crystal & system & functional & remark & result \\
\hline
clean monoclinic HfO2(-111) surface & C atom (bonded to 3 H and Al; C-Al 1.99 Å) of intact adsorbed AlMe3, coverage = 0.76/nm2 & PBEsol ΔSCF on r2SCAN+rVV10 geometries & not checked against measurements & core-level C 1s binding-energy shift (relative to C bonded to 3 H and Al in gaseous AlMe3) -1.21 eV \\
reactant complex of the gas-phase addition Mo((CH3)3CN)2Cl2 + CH3OH → Mo((CH3)3CNH)((CH3)3CN)(CH3O)Cl2 & total electron spin 0 & PW6B95-D3(BJ)//ωB97X-D3(BJ) & not checked against measurements & enthalpy at 298 K relative to the separated reactants -46.3 kJ/mol \\